## In₂GaP₃ (P3m1, #156), biaxial ε∥ = +2%, (0001) plane
PBE results
strain along the (0001) plane normal: -1.020 %

## α-magnesium metal, biaxial ε∥ = +2%, (0001) plane
PBEsol results
strain along the (0001) plane normal: -0.949 %